Simulation summary

crystal	space group	case	functional	remark	result
clean W(110) surface	-	reaction Hf(NMe2)4 → C8H23HfN4* + H* (by C-H scission; Hf(NMe2)4 = tetrakis(dimethylamido)hafnium) at a full inhibitor layer of 1,2,4-triazole (bound by triazole → C2H3N3*; 2.7 per nm²), less one molecule per cell,, 1.48 nm² surface unit cell	r2SCAN+rVV10	-	Bader net atomic charge of the reacting W at the saddle point 0.24 e; Bader net atomic charge of the reacting C at the saddle point 0.14 e; Bader net atomic charge of the reacting H at the saddle point -0.14 e
diamond(111), with one H on each top C atom	-	etch step (*C)3CH + H2O(g) → (*C)3C(OH) + H2(g) (H2O replacing H), surface unit cell of 0.88 nm²	transition-state theory on r2SCAN+rVV10	this method missed its lab check on barriers	log10(rate/s⁻¹) per free site, from the gas at 1 Torr and 25 °C -58.7; log10(rate/s⁻¹) per free site, from the gas at 1 Torr and 250 °C -31.5; log10(rate/s⁻¹) per free site, from the gas at 1 Torr and 600 °C -16.7; log10(k/s⁻¹) from the adsorbed state at 25 °C -52.3
bixbyite indium oxide	Ia-3, #206	vanadium atom occupying an In lattice site, most stable configuration of each charge state	r²SCAN	not checked against measurements	(+2/+1) thermodynamic transition level above the valence band edge 1.26 eV; pressure coefficient of ε(+2/+1) − E_V -16 meV/GPa; pressure coefficient of E_C − ε(+2/+1) 50 meV/GPa
low-density a-InGaZnO4 model with ρ = 5.24 g·cm⁻³	-	O atom (bonded to 2 Ga and 2 Zn at 1.85 to 2.23 Å), non-defective cell, melt-quench realization 7	HSE06 on r2SCAN geometries	such values missed their lab check; a learned potential made the glass	C_Q(¹⁷O) 3.20 MHz
clean, 2×1-reconstructed (001) face of silicon	-	band of the As-H stretch of AsH2 bonded to Si (2 modes per cell) at the reacting site after the step AsH3(g) → AsH2* + H* (at the two atoms of one dimer (bare Si and bare Si)), 2.4 nm² supercell	r2SCAN+rVV10	the product may have lower forms	minimum harmonic wavenumber among the band's modes 2114 cm-1; position of the band's highest-lying mode in the harmonic approximation 2145 cm-1
TaN (tantalum nitride)	P-6m2, #187	WC-type, equibiaxial tensile strain in the (10-10) plane, relaxed along the plane normal	r²SCAN	-	ΔV/V_0 at 0.8% biaxial strain 1.2 %; ΔV/V_0 at 2% biaxial strain 3.0 %; ΔV/V_0 at 4% biaxial strain 6.1 %; ΔV/V_0 at 6% biaxial strain 9.3 %; ΔV/V_0 at 8% biaxial strain 12.6 %; ΔV/V_0 at 10% biaxial strain 15.9 %
Mo substituting for Si at the coincidence interface of tetragonal MoSi2(110) with Ti(0001)	-	one antisite atom per 0.71 nm², matched at 4:9 surface cells, rotated by 0.1°, Ti strained by 2.8% and 2.5%	GGA-PBEsol	the same calculation in r2SCAN missed its lab check; an idealized interface, with no sites tried inside the Ti; a lower, rearranged form isn't counted; the conductor would break within itself first	antisite-induced change in work of separation (Rice–Wang, per atom, antisite on the Ti fracture surface, negative if embrittling) 1.85 eV
4H-silicon carbide	-	complex of a B atom occupying a C lattice site and a F atom occupying a C lattice site, 4H polytype, charge +1, spin 1/2, on the quasi-cubic site of C and the quasi-cubic site of C, about C1 symmetry, nucleus: Si with 3 C at 1.89 to 1.90 Å and 1 B at 1.96 Å, 6.32 Å from the atom with the most spin	PBEsol on HSE06 geometries	this charge is never the stable one; the isotropic part lacks core polarization	²⁹Si a_iso -29.2 MHz; anisotropic ²⁹Si hyperfine constant b (A∥ = a + 2b) -2.09 MHz
monocation [CrF2(H2O)4]⁺ in water solution	-	octahedral quartet, three unpaired electrons	B3LYP-D4/C-PCM with no outer waters	-	internuclear distance of the Cr–F bond 1.858 Å; d(Cr–OH2) 2.033 Å
solid In(C15H27P2) (C15H27P2 has SMILES CC(C)(C)c1pc(C(C)(C)C)c(C(C)(C)C)[p-]1)	-	molecular crystal, space group P-1, 2 formula units per primitive cell, an ordered model of a disordered crystal	r2SCAN+rVV10//rev-vdW-DF2	the same calculation in rev-vdW-DF2 missed its lab check on differences between like compounds	E_sub (no ZPE or thermal corrections) 125.2 kJ mol⁻¹; ΔH_sub(298 K) estimated as ΔE_static − 2RT 120.2 kJ mol⁻¹
bare TiN(100) substrate compared with an amorphous Si3N4 substrate exposing 4.3 NH2 and 4.3 NH sites per nm²	-	initial uptake of tricarbonyl(2,3-dimethylbutadiene)ruthenium after the inhibitor trimethoxy(propyl)silane (100 Pa; a layer with a one-molecule gap in each cell wherever it stays), partial pressure of the precursor: 10 Pa	transition-state theory on optB88-vdW//r2SCAN+rVV10 (no better than guessing on published processes)	r2SCAN+rVV10 missed its lab check on sticking probabilities; first steps on ideal surfaces, not a film's selectivity; one patch of a glass that a learned potential made; the slab has a lower form; this approach missed its lab check on selectivity	decimal log of the ratio of uptake rates on TiN(100) and on Si3N4 at 250 °C 12.3; decimal log of the ratio of uptake rates on TiN(100) and on Si3N4 at 350 °C 10.6
elementary step Al(CH3)2Cl* + ScCl3* → Al(CH3)2Cl2* + ScCl2* on Al/Sc-terminated Al3Sc(111)	-	-	rev-vdW-DF2	this method puts whole depositions too far uphill	reaction energy with each species adsorbed separately 1.02 eV
a 4-layer stack of BN in Ab Ca Ab Bc stacking	-	sites lettered from the bottom, anions in capitals	DFT-LDA	not checked against measurements; the LDA lacks long-range dispersion	binding energy per interface between layers 10.30 meV/Å^2
amorphous indium gallium oxide with an atomic In:Ga ratio of 1:1	-	O atom (bonded to 1 In and 2 Ga; 3.03 Å from the defect) at an O vacancy holding one H (charge +1; as H on metal; the missing O was bonded to 3 In and 1 Ga; nearest metals Ga at 1.8 Å, In at 2.3 Å, In at 2.4 Å, Ga at 3.2 Å and In at 3.3 Å)	r²SCAN	such values missed their lab check; a learned potential made the glass	C_Q(¹⁷O) 5.83 MHz; η_Q 0.19
gaseous BMe2(NSi2H6)	-	name: (disilylamino)dimethylborane	binary-encounter-Bethe (BEB) theory on Hartree-Fock orbitals with an ωB97M-V threshold	not checked against measurements	peak value of the total electron ionisation cross-section Q_ion 17.2 Å²; electron energy at the ionization cross section maximum 70 eV
dissociation of adsorbed Mo(cyclo[C(CH2CH2)CHCHCHCH]) into Mo* and cyclo[C(CH2CH2)CHCHCHCH]* on Mo(110)	-	-	rev-vdW-DF2	the barrier may be far too high, as the path may not begin at the reactant's lowest pose; DFT didn't follow the whole path	breaking Mo-C bond distance at the TS 2.34 Å; abs(ν_imag) at the TS, rigid slab 23 cm-1; net atomic Bader charges summed over the adsorbate in the transition state -0.76 e; zero-point vibrational energy correction to the forward reaction barrier 0.07 eV
amorphous Al2O3	-	reaction Al-O + H2O → Al-OH + H-O of one molecule with one Al-O bond, at one 1.78 Å bond picked as typical, with the attacked Al bonded to 5 O, and the leaving O to 3 Al at angles of 129° and 136° to the bond	rev-vdW-DF2 on r2SCAN+rVV10 geometries	not checked against measurements; a learned potential made the glass; other bonds change too; the search is unsure in glasses with a metal	ΔE(free molecule + empty glass → pre-reaction complex) 0.17 eV
beta-gallium oxide	C2/m, #12	Be atom occupying a Ga lattice site, 4i lattice site, nearest-neighbour shell of 4 O atoms, mean separation 1.85 Å	HSE	not checked against measurements	emission bandwidth at 300 K for electron capture by a center of charge 0 0.79 eV
gas-phase dissociative ionization e⁻ + Si(vinyl)F3 → SiF3⁺ + C2H3 + 2 e⁻	-	-	ωB97M-V//ωB97X-D3(BJ)	not checked against measurements	minimum energy thermochemically required for the reaction at 0 K 13.70 eV
amorphous mixed oxide of indium, gallium and zinc in the atomic proportions 4:2:3	-	Zn atom (bonded to 4 O at 1.86 to 2.05 Å), non-defective cell, melt-quench realization 4	HSE06 on r2SCAN geometries	such values missed their lab check; a learned potential made the glass	⁶⁷Zn quadrupolar coupling constant C_Q -25.3 MHz
Σ3 (111)[1-10] symmetric tilt grain boundary in CsCl-type NiAl	-	T = 0 K, tension ⊥ GB, fixed transverse cell, 32-site bicrystal, min. width 4.0 Å, GB–GB distance 14 Å, E_cut = 450 eV	r²SCAN	-	mean lateral stress (at the highest normal stress, tension positive) 11.7 GPa; shear stress on the boundary plane (at the highest normal stress) 0.0 GPa
amorphous mixed oxide of indium, gallium and zinc in the atomic proportions 5:1:3	-	In atom (neighbours O at 2.04, 2.20, 2.21, 2.35 and 2.43 Å; H at 1.89 Å; nearest metal Zn at 3.18 Å; 1.89 Å from the defect) at an O vacancy holding one H (charge +1; as H on metal; the missing O was bonded to 3 In and 1 Zn; nearest metals Zn at 1.6 Å, In at 2.1 Å, In at 2.6 Å, Zn at 3.0 Å and In at 3.0 Å)	r²SCAN	such values missed their lab check, which had only other elements; a learned potential made the glass	indium-115 quadrupolar coupling C_Q -282 MHz; η_Q 0.68
aqueous [Mo(NO3)(H2O)5]²⁺	-	octahedral, quartet, ligand bound by 1 O; ligand, in any protonation state: nitrate	B3LYP-D4/C-PCM with no outer waters	-	O–H distance for the bond involving the most positive hydrogen atom 0.974 Å; zero-point energy correction 369.8 kJ mol⁻¹; co-ordination number of the molybdenum centre 6
gas-phase electron-impact dissociative ionization SiHBr2I + e⁻ → I⁺ + SiHBr2 + 2e⁻	-	-	ωB97M-V//ωB97X-D3(BJ)	not checked against measurements	minimum energy thermochemically required for the reaction at 0 K 13.36 eV